Simulation summary

amorphous InZnO_x (In/Zn = 1/3), Zn atom (bonded to 4 O at 1.89 to 2.04 Å) (the higher in coupling of 2 such), pristine, quenched model 3 / HSE06 on r²SCAN geometries (remark: such values missed their lab check; a learned potential made the glass) / nuclear quadrupole coupling constant C_Q of ⁶⁷Zn -19.6 MHz
low-density a-InGaZnO4 model with ρ = 4.75 g·cm⁻³, Zn atom (bonded to 4 O at 1.89 to 2.03 Å), pristine, quenched model 2 / DFT-r2SCAN (remark: such values missed their lab check; a learned potential made the glass; the sign means little, as η is near 1) / nuclear quadrupole coupling constant C_Q of ⁶⁷Zn -19.2 MHz / EFG asymmetry parameter η 0.94
In-Ga-Zn oxide (amorphous, 1:1:4 metal atomic ratio), Zn atom (bonded to 4 O at 1.93 to 2.03 Å), pristine, quenched model 4 / DFT-r2SCAN (remark: such values missed their lab check; a learned potential made the glass) / nuclear quadrupole coupling constant C_Q of ⁶⁷Zn -13.1 MHz / EFG asymmetry parameter η 0.82
amorphous In-Zn oxide (In:Zn = 1:2), Zn atom (bonded to 4 O; 2.53 Å from the defect) at interstitial H (charge -1; as H on metal; nearest metals Zn at 1.5 Å, In at 2.2 Å, Zn at 2.5 Å, In at 2.6 Å and Zn at 2.8 Å) / DFT-r2SCAN (remark: such values missed their lab check; a learned potential made the glass; usually not the lowest form at this charge; includes a lasting rearrangement of the glass) / nuclear quadrupole coupling constant C_Q of ⁶⁷Zn 15.3 MHz / EFG asymmetry parameter η 0.82
In-Ga-Zn oxide (amorphous, 1:3:6 metal atomic ratio), Zn atom (bonded to 5 O; 3.63 Å from the defect) at interstitial H (charge +1; as a hydroxyl; nearest metals Zn at 2.4 Å, Zn at 2.5 Å, Zn at 2.7 Å, Ga at 2.9 Å and In at 2.9 Å) / HSE06 on r²SCAN geometries (remark: such values missed their lab check; a learned potential made the glass) / nuclear quadrupole coupling constant C_Q of ⁶⁷Zn -16.0 MHz
amorphous Ga-Zn oxide (Ga:Zn = 2:1), Zn atom (bonded to 4 O; 3.81 Å from the defect) at an O vacancy holding two H (charge 0; as two H on metals; the missing O was bonded to 3 Ga; nearest metals Ga at 1.6 Å, Ga at 2.2 Å, Ga at 3.1 Å, Zn at 3.2 Å and Ga at 3.3 Å) / HSE06 on r²SCAN geometries (remark: such values missed their lab check; a learned potential made the glass) / nuclear quadrupole coupling constant C_Q of ⁶⁷Zn 22.1 MHz
amorphous Ga-Zn oxide (Ga:Zn = 1:5), Zn atom (bonded to 4 O at 1.96 to 2.03 Å) (the lower in coupling of 2 such), defect-free, quenched sample 1 / LAK on r²SCAN geometries (remark: such values missed their lab check; a learned potential made the glass) / nuclear quadrupole coupling constant C_Q of ⁶⁷Zn -17.6 MHz
In-Ga-Zn oxide (amorphous, 2:1:2 metal atomic ratio), Zn atom (bonded to 4 O at 1.95 to 2.03 Å), pristine, quenched model 4 / DFT-r2SCAN (remark: such values missed their lab check; a learned potential made the glass) / nuclear quadrupole coupling constant C_Q of ⁶⁷Zn -17.7 MHz / EFG asymmetry parameter η 0.22
In-Ga-Zn oxide (amorphous, 1:3:2 metal atomic ratio), Zn atom (bonded to 3 O and 1 H; to 3 O without the defect; 1.69 Å from the defect) at interstitial H (charge -1; as H on metal; nearest metals Zn at 1.7 Å, Zn at 1.7 Å, Zn at 2.4 Å, Zn at 3.1 Å and In at 3.1 Å) / HSE06 on r²SCAN geometries (remark: such values missed their lab check; a learned potential made the glass; usually not the lowest form at this charge; the sign means little, as η is near 1) / nuclear quadrupole coupling constant C_Q of ⁶⁷Zn -15.6 MHz
amorphous In-Zn oxide (In:Zn = 1:5), Zn atom (bonded to 4 O; 3.00 Å from the defect) at interstitial H (charge -1; as H on metal; nearest metals Zn at 1.7 Å, Zn at 1.7 Å, In at 2.7 Å, In at 3.0 Å and Zn at 3.0 Å) / DFT-r2SCAN (remark: such values missed their lab check; a learned potential made the glass; usually not the lowest form at this charge) / nuclear quadrupole coupling constant C_Q of ⁶⁷Zn 17.4 MHz / EFG asymmetry parameter η 0.57
amorphous InZnO_x (In/Zn = 1/1), Zn atom (bonded to 4 O at 1.90 to 2.09 Å), pristine, quenched model 4 / r²SCAN with semicore states (remark: such values missed their lab check; a learned potential made the glass) / nuclear quadrupole coupling constant C_Q of ⁶⁷Zn -25.2 MHz
amorphous In-Ga-Zn oxide (In:Ga:Zn = 1:1:2), Zn atom (with a share of the trapped electrons; neighbours O at 2.01, 2.15 and 2.22 Å; nearest metal Ga at 2.45 Å; 1.81 Å from the defect) at an O vacancy (charge 0; the missing O was bonded to 1 In, 1 Ga and 2 Zn; nearest metals Zn at 1.8 Å, Ga at 2.1 Å, In at 2.5 Å, Zn at 2.6 Å and Zn at 2.9 Å) / DFT-r2SCAN (remark: such values missed their lab check; a learned potential made the glass) / nuclear quadrupole coupling constant C_Q of ⁶⁷Zn 39.1 MHz / EFG asymmetry parameter η 0.29
In-Ga-Zn oxide (amorphous, 5:1:3 metal atomic ratio), Zn atom (bonded to 4 O; to 5 O without the defect; 2.29 Å from the defect) at an O vacancy (charge +2; the missing O was bonded to 1 In, 1 Ga and 2 Zn; nearest metals Zn at 2.0 Å, Zn at 2.3 Å, In at 2.6 Å, Ga at 2.9 Å and Ga at 3.2 Å) / LAK on r²SCAN geometries (remark: such values missed their lab check; a learned potential made the glass; includes a lasting rearrangement of the glass) / nuclear quadrupole coupling constant C_Q of ⁶⁷Zn 25.2 MHz
In-Ga-Zn oxide (amorphous, 2:2:1 metal atomic ratio), Zn atom (bonded to 5 O at 2.02 to 2.47 Å), pristine, quenched model 4 / LAK on r²SCAN geometries (remark: such values missed their lab check; a learned potential made the glass) / nuclear quadrupole coupling constant C_Q of ⁶⁷Zn 5.8 MHz
amorphous Ga-Zn oxide (Ga:Zn = 1:1), Zn atom (bonded to 4 O at 1.88 to 2.13 Å), defect-free, quenched sample 1 / r²SCAN with semicore states (remark: such values missed their lab check; a learned potential made the glass) / nuclear quadrupole coupling constant C_Q of ⁶⁷Zn 25.5 MHz
In-Ga-Zn oxide (amorphous, 3:1:2 metal atomic ratio), Zn atom (bonded to 4 O; 2.95 Å from the defect) at an O vacancy holding two H (charge 0; as two H on metals; the missing O was bonded to 2 In and 1 Ga; nearest metals In at 1.8 Å, Ga at 2.1 Å, In at 2.4 Å, Ga at 3.1 Å and Zn at 3.4 Å) / HSE06 on r²SCAN geometries (remark: such values missed their lab check; a learned potential made the glass; includes a lasting rearrangement of the glass) / nuclear quadrupole coupling constant C_Q of ⁶⁷Zn 27.6 MHz